Task: estimate the DFT (r2SCAN) result for a Li-on-Zn substitution adjacent to a N-on-Se substitution (LiZn–NSe) in cubic zinc selenide (most stable configuration of each charge state) (remark: the pair may not be bound; not checked against measurements).
Answer: transition level above valence band (-1/-2) 0.65 eV, pressure coefficient of the transition level's height above the valence band (-1/-2) -16 meV/GPa and pressure coefficient of the transition level's depth below the conduction band (-1/-2) 82 meV/GPa

Task: estimate the LAK on r2SCAN geometries result for an O atom (bonded to 1 In, 2 Ga and 1 Zn; 2.30 Å from the defect) at an O vacancy (charge +2; the missing O was bonded to 1 In, 1 Ga and 1 Zn; nearest metals Ga at 2.0 Å, Zn at 2.3 Å, In at 2.8 Å, Ga at 3.1 Å and Zn at 3.1 Å) in amorphous 1:4:1 indium-gallium-zinc oxide (remark: such values missed their lab check; a learned potential made the glass; includes a lasting rearrangement of the glass).
Answer: quadrupole coupling C_Q of ¹⁷O 2.36 MHz

Q: What does RPBE//r2SCAN+rVV10 give for the reaction N-H* + Si2Cl6 → N-Si(SiCl3)Cl2* + HCl (first ligand exchange; SiCl3 = trichlorosilyl) on TiN(111) surface with every next-layer N site occupied by NH (0.93 nm² simulation cell) (remark: not checked against measurements)?
A: The adsorption energy before reaction (negative if bound) is 0.42 eV, the reaction energy (from the separated reactants to the separated products) is 1.82 eV, the reaction energy (from the separated reactants to the separated products, at the best site found) is 0.62 eV, the reaction energy (from the separated reactants to the adsorbed products, before desorption) is 1.91 eV and the desorption energy of the gaseous product is -0.09 eV.

Q: What does LAK on r2SCAN geometries give for a Ga atom (bonded to 4 O; 2.93 Å from the defect) at an O vacancy holding two H (charge +2; as one H on metal and a hydroxyl; the missing O was bonded to 2 In and 1 Ga; nearest metals Ga at 1.8 Å, In at 2.1 Å, In at 2.5 Å, Ga at 2.9 Å and Zn at 3.1 Å) in amorphous 2:3:1 indium-gallium-zinc oxide (remark: such values missed their lab check; a learned potential made the glass)?
A: The quadrupole coupling C_Q of ⁷¹Ga is 8.4 MHz.

Q: What does B2GP-PLYP-D3(BJ)//ωB97X-D3(BJ) give for gaseous InMe2(iPr-amd) (name: (N,N'-diisopropylacetamidinato)dimethylindium) (remark: not checked against measurements)?
A: The vertical ionization energy is 7.43 eV and the adiabatic ionization energy is 7.10 eV.

Q: What does PBEsol on HSE06 geometries give for an As-on-Ga antisite defect adjacent to a Ga-on-As antisite defect (AsGa–GaAs) in cubic gallium arsenide (charge state +1, total spin 1/2, point group approx. Cs) (remark: probably depends on the cell's size; sensitive to the k-mesh)?
A: The net spin on all the As atoms is 0.53 electrons and the net spin on all the Ga atoms is 0.47 electrons.

Task: estimate the r2SCAN on HSE06 geometries result for a W-on-Al substitution (WAl) in 2H-aluminum nitride (charge +2, spin 1/2, about Cs symmetry, nucleus: N with 1 W at 1.94 Å and 3 Al at 1.94 to 1.95 Å, 1.94 Å from the atom with the most spin).
Answer: quadrupole coupling eQVzz/h of ¹⁴N -0.84 MHz and net spin on the atom (in its Voronoi cell) 0.069 electrons

Task: estimate the DFT (r2SCAN) result for Ta at the coincidence interface of Rh(111) with O-terminated α-quartz SiO2(0001) (substituting for Rh 1.4 Å from the interface plane, towards the SiO2, one solute atom per 0.81 nm², matched at 13:4 surface cells, rotated by 13.9°, SiO2 strained by -1.5% and -1.5%) (remark: not checked against measurements; an idealized interface, with no sites tried inside the SiO2; may depend strongly on the coverage).
Answer: segregation energy from a substitutional site in bulk Rh (negative if bound) -2.38 eV